Computed values

Lu2Pt2Al (Immm) / PBEsol / min. optical phonon freq. at Γ (imag. as negative) 87.81 cm^-1
Cu$_{2}$SiSe$_{3}$ (Imm2) / PET-OMAD-S (machine-learned potential) / min. optical phonon freq. at Γ (imag. as negative) 55.79 cm^-1
W$_{3}$Ta (Cmcm) / EAM (force field) / min. optical phonon freq. at Γ (imag. as negative) 107.9 cm^-1
Co$_{2}$CaSi$_{2}$ (I4/mmm), under uniaxial strain of +3% in the [110] direction / PBEsol / min. optical phonon freq. at Γ (imag. as negative) 197.9 cm^-1
ZnNiGe (P4/nmm) / MACE-MPA-0 (machine-learned potential) / min. optical phonon freq. at Γ (imag. as negative) 86.38 cm^-1
BaO3 (Aea2), at 2.5 GPa / PBE0+SOC / min. optical phonon freq. at Γ (imag. as negative) 45.77 cm^-1
WAs (P4/nmm) / PBEsol / min. optical phonon freq. at Γ (imag. as negative) 104.3 cm^-1
Pt$_{2}$Ru (Immm) / r2SCAN / min. optical phonon freq. at Γ (imag. as negative) 105.3 cm^-1
MoSbBi (I4/mmm), at 2 GPa / rVV10 / min. optical phonon freq. at Γ (imag. as negative) 15.70 cm^-1
GaYO$_{3}$ (R$\bar{3}$c) / MACE-MPA-0+D3(BJ) (machine-learned potential) / min. optical phonon freq. at Γ (imag. as negative) -89.91 cm^-1
AuIrHf$_{4}$ (P4/mmm) / HSE06 / min. optical phonon freq. at Γ (imag. as negative) 63.62 cm^-1
GaGeSb (P$\bar{3}$m1) / PET-OMAD-S (machine-learned potential) / min. optical phonon freq. at Γ (imag. as negative) 35.41 cm^-1
Mg3Hg2ZnS6 (P3m1) / PBEsol / min. optical phonon freq. at Γ (imag. as negative) 21.58 cm^-1
GaAgSrCa (F$\bar{4}$3m) / PET-OMAD-S (machine-learned potential) / min. optical phonon freq. at Γ (imag. as negative) 67.74 cm^-1
LaPdSb (F-43m) / PET-OMat-S (machine-learned potential) / min. optical phonon freq. at Γ (imag. as negative) 103.9 cm^-1
CrB-type VB, under biaxial strain of -1.2% in the (100) plane / HSE06 / min. optical phonon freq. at Γ (imag. as negative) 273.8 cm^-1